{"compound": "antifluorite K2Te", "system": "1.5 GPa", "method": "DFT (PBEsol)", "polycrystalline shear modulus in the Voigt-Reuss-Hill approximation [GPa]": 6.74, "VRH-averaged elastic modulus E [GPa]": 18.30, "elastic stiffness coefficient c11 [GPa]": 30.53, "elastic stiffness coefficient c12 [GPa]": 16.86, "elastic stiffness coefficient c44 [GPa]": 6.68}
{"compound": "AgAlS2", "space_group": "P3m1", "method": "DFT (PBEsol)", "polycrystalline shear modulus in the Voigt-Reuss-Hill approximation [GPa]": 35.59, "VRH-averaged elastic modulus E [GPa]": 94.08, "elastic stiffness coefficient c11 [GPa]": 134.9, "elastic stiffness coefficient c12 [GPa]": 52.38, "elastic stiffness coefficient c13 [GPa]": 58.53}